Simulation summary

According to r²SCAN, Ba3Ga3NbSi2O14 (space group P321) has a mass per unit volume of 5.03 g cm⁻³, a formation energy ΔE_cp relative to the most competing phases of -14 meV per atom and a cohesive energy of the solid of 5.93 eV/atom. According to r²SCAN+rVV10, CsHf20HTe8 (space group Pmm2) has a mass per unit volume of 9.49 g cm⁻³, a cohesive energy of the solid of 5.72 eV/atom and a density of states at the Fermi level of 0.48 per eV per atom. At the GGA-PBEsol level, CaNi12Ge3As4 (space group No. 174) shows a mass per unit volume of 7.71 g cm⁻³, a formation energy ΔE_cp relative to the most competing phases of 67 meV per atom and a density of states at the Fermi level of 0.42 per eV per atom. According to r²SCAN, Ti3Mo2Tc2 (space group No. 139) has a mass per unit volume of 8.31 g cm⁻³, a formation energy ΔE_cp relative to the most competing phases of 31 meV per atom, a cohesive energy of the solid of 5.78 eV/atom and a density of states at the Fermi level of 0.90 per eV per atom.